HSE06 + spin-orbit coupling predicts that n-type conduction in strontium hafnium sulfide (Sr₂HfS₄) (space group No. 55) has a Seebeck coefficient at 300 K (doping 1e+18 per cm³) of -477 μV/K, a Seebeck coefficient at 300 K (doping 1e+19 per cm³) of -283 μV/K, a Seebeck coefficient at 300 K (doping 1e+20 per cm³) of -119 μV/K and a Seebeck coefficient at 300 K (doping 1e+21 per cm³) of -43 μV/K.